With transition-state theory on optB88-vdW//r2SCAN+rVV10, we obtain for the reaction OMe* + BuSH → SBu* + MeOH (BuSH = butanethiol) on SiO2(101) (α-cristobalite, OCH3 coverage 4.9 nm⁻²) (10 Pa gas pressure, 1.63 nm² cell) (remark: r2SCAN+rVV10 missed its lab check on sticking probabilities) an Ea(from adsorbed state, 250 °C) in the Arrhenius rate law of 1.96 eV, a log10 k_fwd (k_fwd in s⁻¹, adsorbed reactant) at 250 °C of -7.8, a log10 of the reverse rate constant in s⁻¹ at 250 °C of -3.0 and a log10 of the reactive sticking probability at 250 °C of -19.9.

With ωB97M-V//r2SCAN+rVV10, we obtain for atomic Cl on the GaN(0001) surface with its top Ga atoms 75% NH2-capped and 25% NH3-capped (0.95 adsorbates per nm²) (remark: not checked against measurements; the slab has an unscreened polarization field) an adsorption energy, negative when adsorption is favourable of -0.92 eV and an adsorption energy using one-half the total energy of free Cl2 as the zero of 0.33 eV.

With r2SCAN+rVV10//rev-vdW-DF2, we obtain for *CH3NCH2CH2N → *CH2NCH2CH2N + *H on the Al/Ni-terminated NiAl(110) facet (remark: the same calculation in rev-vdW-DF2 missed its lab check) a reaction barrier measured from the adsorbed reactant of 1.17 eV.

Calculations on a single interstitial Y atom in a-Al2O3 (EF = (E_VBM + E_CBM)/2) with HSE06 on r2SCAN geometries (remark: not checked against measurements; a learned potential made the glass) yield a charge state with the lowest formation energy of 3 e.

With r²SCAN, we obtain for cleavage on the (10-10) plane of Zn (space group P63/mmc) (cut between atomic planes 1.51 Å apart) a rigid decohesion energy at an opening of 1.05 Å of 1.294 J m-2, a rigid decohesion energy at an opening of 1.4 Å of 1.554 J m-2, a rigid decohesion energy at an opening of 1.9 Å of 1.766 J m-2, a rigid decohesion energy at an opening of 2.6 Å of 1.919 J m-2, a rigid decohesion energy at an opening of 3.6 Å of 2.008 J m-2 and a rigid separation energy in the large-separation limit of 2.033 J m-2.

Calculations on an isolated system of one neutral sulfur atom and one neutral platinum atom (lowest potential curve found, separated-atom asymptote set to zero) with scalar-relativistic r2SCAN (remark: not checked against measurements; lacks spin-orbit coupling, which matters here) yield an interaction potential at an internuclear distance of 1.6 Å of 1.125 eV, an interaction potential at an internuclear distance of 1.8 Å of -3.580 eV and an interaction potential at an internuclear distance of 2 Å of -4.729 eV.

Calculations on a surface O atom (bonded to 2 Hf, and to Zn of the adsorbate; 0.7 Å below the adsorbate-free surface's top heavy atom) beside the adsorbed product of the step O-H* + ZnEt2 → O-ZnEt* + C2H6 on hydroxylated monoclinic HfO2(-111), with 2.3 terminal OH and 2.3 bridging OH per nm² (coverage 0.76 per nm²) with r2SCAN ΔSCF on r2SCAN+rVV10 geometries (remark: its lab check passed, but had no case like this; the product may have lower forms) yield an O 1s core-electron binding energy (CEBE) from the adsorbate-free substrate's vacuum level on a scale anchored to one measured line of 535.14 eV, an O 1s binding energy shift relative to the substrate peak of -0.06 eV, an O 1s initial-state shift vs. the substrate line of -0.20 eV and a relaxation contribution to the O 1s chemical shift with respect to the substrate peak of 0.14 eV.

Calculations on an O atom (bonded to 2 In and 1 Ga; 3.96 Å from the defect) at an O vacancy holding one H (charge +1; as H on metal; the missing O was bonded to 2 In and 1 Ga; nearest metals In at 2.1 Å, In at 2.4 Å, Zn at 2.6 Å, Ga at 2.7 Å and Zn at 3.1 Å) in amorphous mixed oxide of indium, gallium and zinc in the atomic proportions 2:1:1 with r²SCAN (remark: not checked against measurements; a learned potential made the glass; without the cell's charged background, about 0.2 eV higher per unit of positive charge; with the core hole its sign may differ) yield an O 1s binding energy shift without final-state effects, relative to the O average in the defect-free film of 0.20 eV and an initial-state contribution to the O 1s binding energy shift, referenced to the same atom with no defect present of 0.07 eV.

With r²SCAN, we obtain for interstitial O near the interface of SiO2 on Si(110) (0.3 Å into the Si from interface 1, bonded to 3 Si at charge +2, bonded to 2 Si at charge 0, Fermi level at the VBM of Si, against O2 molecules) (remark: one site in one model; not checked against measurements) a formation energy of the 0 charge state of -4.12 eV.

With rev-vdW-DF2, we obtain for S in place of one Si atom 1.4 Å below the Si-terminated NiSi2(111) surface (remark: metastable, as the impurity lies lower away from the site) a height of S relative to the top atomic plane of the clean surface of -1.39 Å, a S displacement from the ideal lattice site of 0.05 Å, a shortest S–Ni distance of 2.34 Å, a shortest S–Si distance of 2.71 Å, a S Bader charge of -0.55 e and a maximum displacement of the host atoms of 0.10 Å.

Calculations on a Ga atom (bonded to 4 N at 1.94 to 1.97 Å; 5.8 Å into the Al0.25Ga0.75N from the interface at the metal face (0001) of Al0.25Ga0.75N) in a stack of Si3N4 on polar Al0.25Ga0.75N surfaces with HSE06 ΔSCF (remark: atoms' shifts narrowly missed their lab check; one small model of the interface) yield a Ga 2p core-electron binding energy shift (ΔCEBE), with the Al0.25Ga0.75N interior average set to zero of 0.00 eV.

Calculations on the band of the rock of NH2 bonded to Si (one mode per cell) at the reacting site after the step N-MoCl4* + NH3 → N-MoCl3(NH2)* + HCl (earlier: MoCl5 binds at N-H and loses Cl as HCl; one surface proton had also moved) on (0001)-oriented β-Si3N4 with 6.0 NH2 and 6.0 NH surface species per nm² (cell covering 1.5 square nanometres) with PBEsol (remark: not checked against measurements; the product may have lower forms; less sure, as it couples to atoms that were held) yield an IR intensity per cell from the dynamic dipole normal to the surface of 0.6 km/mol.

With r2SCAN+rVV10, we obtain for a gain peak (mostly the bend of CH bonded to three C) in the infrared difference spectrum (after less before, reacting groups only, field normal to the surface, 20 cm-1 line width) of the step C-H* + SiMe3(NMe2) → C-SiMe3* + HNMe2 on diamond(111), with one H on each top C atom (0.9 nm² cell) (remark: the product may have lower forms) a harmonic vibrational wavenumber ν̃ of 1278 1/cm.

Calculations on an In atom (neighbours O at 2.03, 2.10, 2.14, 2.24 and 2.35 Å; nearest metal In at 2.83 Å; 2.26 Å from the defect) at an O vacancy (charge +1; the missing O was bonded to 3 In; nearest metals In at 1.8 Å, In at 2.3 Å, In at 2.7 Å, In at 3.8 Å and In at 3.9 Å) in amorphous In-Ga-Zn oxide (In:Ga:Zn = 4:1:1) with LAK on r2SCAN geometries (remark: a learned potential made the glass; it may ionize in a larger cell; this form is never the stable one in HSE06) yield an integrated s spin density within the atom's PAW sphere of 0.042 electrons, a l = 1 projected spin population in the atom's PAW augmentation sphere of 0.031 electrons and a local d spin magnetization in the PAW sphere of 0.007 electrons.

Calculations on an O atom (bonded to 3 In; 3.26 Å from the defect) at interstitial H (charge +1; as a hydroxyl; nearest metals In at 2.5 Å, In at 2.7 Å, Zn at 2.7 Å, In at 2.9 Å and In at 3.1 Å) in amorphous mixed oxide of indium, gallium and zinc in the atomic proportions 10:1:1 with r²SCAN (remark: such values missed their lab check; a learned potential made the glass) yield a ¹⁷O quadrupole coupling C_Q (eQV_zz/h) of 5.28 MHz and a quadrupolar asymmetry of 0.06.

With r2SCAN+rVV10, we obtain for the reaction NH3(g) → NH2* + H* (dissociative adsorption; NH2 goes to the Al atom and H to the N atom) at two bonded surface atoms (bare Al and bare N) on clean AlN(11-20) (1.07 nm² cell) (remark: not checked against measurements) an E_ads of the unreacted molecule (negative = bound) of -1.99 eV and a reaction energy relative to the separated reactants of -1.61 eV.

Calculations on orthorhombic La2Sn5 (space group Cmmm) (structure optimized with r2SCAN, axes chosen so that b > c > a) with r2SCAN with spin–orbit coupling + Boltzmann transport with a constant mean free path (remark: the same calculation in r2SCAN missed its lab check; a component's sign depends on the scattering that is assumed; so anisotropic that a polycrystal's value can lie far from the mean) yield an ordinary RH at 295 K (H ∥ a, low-field limit, negative if electron-like) of 3.02 ×10⁻¹⁰ m³/C, an ordinary low-field Hall coefficient RH for B ∥ b at 295 K (negative for electrons) of 0.095 ×10⁻¹⁰ m³/C, a weak-field ordinary Hall constant at 295 K for a c-axis field (positive if hole-like) of 15.1 ×10⁻¹⁰ m³/C and an orientation-averaged normal Hall coefficient at 295 K (low field, negative for n-type conduction) of 6.06 ×10⁻¹⁰ m³/C.

Calculations on the reaction ZnBr* + F* + SiBr4(g) → ZnBr2* + SiFBr3(g) at a top Zn atom (originally bonded to 5 F) on ZnF2(110) (simulation cell with a 1.65 nm² cross-section parallel to the surface) with HSE06-D3(BJ)//r2SCAN+rVV10 (remark: not checked against measurements) yield a ligand uptake energy (negative = exothermic) of -0.89 eV.

With rev-vdW-DF2, we obtain for the reaction Pt(acac)2(g) + 3 SiH2I2(g) → PtSi(s) + 2 CH3C(O)CHCCH2(g) + 2 SiI2(g) + H2(g) + 2 H2O(g) + 2 HI(g) (acac: acetylacetonate) (remark: this method missed its lab check, putting depositions too far uphill) a reaction energy (electronic) of 4.62 eV, a Gibbs free energy of reaction at 200 °C and 1 bar partial pressure of each gas of 0.46 eV, a Gibbs free energy of reaction at 300 °C and 1 bar partial pressure of each gas of -0.34 eV and a Gibbs free energy of reaction at 400 °C and 1 bar partial pressure of each gas of -1.14 eV.

Calculations on the In–Te complex (In_Si–Te_Si) in diamond cubic elemental silicon (space group Fd-3m) (charge +1, atom: In with 3 Si at 2.49 Å and 1 Te at 2.85 Å, part of the defect) with PBEsol ΔSCF on r2SCAN geometries (remark: such values missed their lab check, which had only other elements; one k-point can split like atoms by about 0.3 eV) yield an In 3d BE shift referenced to the indium-on-silicon defect with charge -1 of 1.06 eV.

With r2SCAN-D4//PBE0-D3(BJ), we obtain for the gas-phase reaction Ga(vinyl)Cl2 → GaHCl2 + C2H2 (remark: not checked against measurements) an enthalpy change of the reaction at 298 K of 188.3 kJ mol⁻¹.

Calculations on gaseous RuEt(CO) (name: carbonyl(ethyl)ruthenium) with ωB97M-V//ωB97X-D3(BJ) (remark: not checked against measurements; a ground state's spin is unsure) yield an adiabatic ionization energy (rearranged cation) of 6.94 eV.

Calculations on an N dangling bond (backed by three Ga) near the interface of Si3N4 on the polar faces of GaN (0.9 Å into the GaN from interface 2, the N face, (000-1), of GaN against Si3N4, total charge +1, reaction: N-H + H on an anion → bare N + H2) with HISS (remark: one path at one site in one model; an end point may not be fully relaxed; the path dips below its start; not checked against measurements) yield an EIS relative to isolated DB⁰ + H2(g) + h⁺ at the GaN VBM of -4.75 eV.

Calculations on the Na–H complex (Na_Zn–H_i) in zincblende zinc monosulfide (charge 0, C3v symmetry, local vibrational mode: the 3rd highest of 8, 2-fold degenerate) with PBEsol at r2SCAN's lattice yield an ω_harm (64-site cell, 1 k-point) of 372 1/cm.

With harmonic transition-state theory on rev-vdW-DF2, we obtain for the splitting of SiCl2SiCl3* into SiCl3* and SiCl2* on the CoSi2(111) surface with silicon as the outermost layer (remark: this method missed its lab check on barriers) a log10 k_fwd (s⁻¹) at 200 °C of 7.0, a log10 k_fwd (s⁻¹) at 300 °C of 7.9, a log10 k_fwd (s⁻¹) at 400 °C of 8.6 and a log10 of the reverse rate constant in s⁻¹ at 300 °C, per site at unit coverages of 1.5.

Calculations on H interstitial in amorphous Ga-Zn-O (Ga:Zn = 1:1) (charge -1, H coordinated by 2 Zn (1.64 Å, 1.69 Å), nearest-neighbour O of H at 2.51 Å) with r²SCAN (remark: a learned potential made the glass; this method's wavenumbers just missed their lab check) yield a highest harmonic vibrational frequency of H of 1698 1/cm and a Bader charge on H of -0.43 e.

With r2SCAN+rVV10, we obtain for AlMe2Cl adsorbed on Mo(110), with half a layer of O in threefold hollows (2×1) (coverage 0.89 per nm², reacted: split into AlCH3Cl (on Mo and O) and CH3 (on Mo), 1 Al-C bond opened) (remark: not checked against measurements; counts from the monomer, though the vapour can be largely dimers; other products may be lower) an energy change on reactive adsorption of the gas-phase molecule (negative if exothermic) of -2.75 eV.

With B2GP-PLYP-D3(BJ)//ωB97X-D3(BJ), we obtain for the gas-phase electron-impact dissociative ionization W(N2) + e⁻ → W⁺ + N2 + 2e⁻ (remark: not checked against measurements; a ground state's spin is unsure) a reaction threshold energy from thermochemistry at 0 K of 8.26 eV.

Calculations on the V + S dissociation channel of the isolated VS molecule with CCSD(T)//ωB97X-D3(BJ) (remark: not checked against measurements; some of this molecule's thresholds have a large triples correction; a ground state's spin is unsure) yield a ΔE_diss(0 K) of 4.34 eV.

Calculations on tetragonal ZrO2 (P42/nmc) with cation sites 3.12% occupied by Ge and O sites 3.12% vacant, uncompensated (zero external stress, random alloy modelled by one Zr31GeO62 SQS) with r2SCAN+rVV10 (remark: not checked against measurements) yield a shortest axis of the pseudocubic unit cell of 5.082 Å, a length of the middle pseudocubic axis of 5.082 Å and a largest pseudocubic lattice parameter of 5.192 Å.

With r²SCAN, we obtain for a regular Al-O bond near the interface of amorphous Al2O3 on amorphous In3GaZn2O8 (2.8 Å into the amorphous Al2O3 from interface 2, total charge 0, reaction: Al-O + H2O → Al-OH + H-O) (remark: one path at one site in one model; the bonds that change differ from those named; may include a change elsewhere in the stack; not checked against measurements) a forward barrier height of 0.50 eV, a reverse energy barrier of 0.17 eV and a ΔE_rxn of 0.33 eV.

With r2SCAN+rVV10, we obtain for Zr(NEt2)4 adsorbed on hydroxylated α-Al2O3(0001), with 15.3 bridging OH per nm² (coverage 0.73 × 10¹⁴ cm⁻², molecular state) a surface preparation energy (distortion to the adsorption geometry) of 0.02 eV, an energy cost of distorting the adsorbate from its free geometry to its adsorbed geometry of 0.19 eV, an interaction term of the adsorption energy, with adsorbate and surface in their deformed geometries of -1.37 eV and an adsorption energy contribution from nonlocal vdW correlation of -0.93 eV.